Simulation summary

At the r2SCAN+rVV10 level, Mo(100)/single-layer SnS (remark: the sheet didn't stay whole) shows a unrelaxed work of separation of 4.545 J/m², a spacing of 1.831 Å, a work function of the contact of 3.906 eV and a change of vacuum level on adding the sheet of 0.787 eV.

According to r2SCAN+rVV10, monolayer α-In2Se3 (tetrahedral In down) on Al(111) has a unrelaxed work of separation of 0.329 J/m², a spacing of 3.33 Å, a work function of the contact of 4.147 eV and a change of vacuum level on adding the sheet of 1.392 eV.

At the r2SCAN+rVV10 level, Cu(110)/single-layer MoSSe (Se side down) shows a unrelaxed work of separation of 0.989 J/m², a spacing of 2.307 Å, a work function of the contact of 4.464 eV and a change of vacuum level on adding the sheet of 0.599 eV.

At the r2SCAN+rVV10 level, monolayer phosphorene on ZrN(100) shows a unrelaxed work of separation of 1.451 J/m², a spacing of 2.903 Å, a work function of the contact of 2.207 eV and a change of vacuum level on adding the sheet of 2.012 eV.